crystal & symmetry & system & method & WF [eV] \\
\hline
monoclinic HfTiSi4 & #13 & (001) slab, 9.0 Å thick & PBEsol & 4.7 \\
PdNiBi2 & P-3m1 & (11-20) surface, 6.4 Å film & PBEsol & 4.3 \\